We ran SevenNet-0 (machine-learned potential) on CdLa₃Y₂ [P4/mmm] and found that its isotropic shear modulus μ (Hill approximation) is 4.54 GPa, its E_VRH is 13.05 GPa, its C11 is 37.87 GPa, its C12 is 33.49 GPa, its C13 is 31.50 GPa and its C33 is 45.81 GPa. We ran PET-MAD-S 1.6 (machine-learned potential) on TlGaCl₅F [P1] and found that its isotropic shear modulus μ (Hill approximation) is 16.83 GPa, its E_VRH is 42.75 GPa, its Γ-point frequency of the computational cell's topmost phonon branch is 444.3 cm-1, its mixing energy relative to TlGaF₆ and TlGaCl₆ in the R3̄ structure is 30.07 meV atom⁻¹, its ν (Hill average) is 0.270 and its aggregate compressional wave velocity VP is 3.480 km/s. We ran MACE-MPA-0 (machine-learned potential) on Zr6AlN [R-3] and found that its isotropic shear modulus μ (Hill approximation) is 32.84 GPa, its E_VRH is 89.03 GPa, its C11 is 154.2 GPa, its C12 is 73.97 GPa, its C13 is 68.12 GPa and its C33 is 200.2 GPa. When Ga₃BP₃Bi [Amm2] is calculated with PET-OMat-S (machine-learned potential), the isotropic shear modulus μ (Hill approximation) is 45.08 GPa, the E_VRH is 111.1 GPa, the ν (Hill average) is 0.232, the aggregate compressional wave velocity VP is 5.006 km/s, the transverse elastic wave velocity in the polycrystal is 2.957 km/s and the Debye temperature (elastic) is 353.5 K.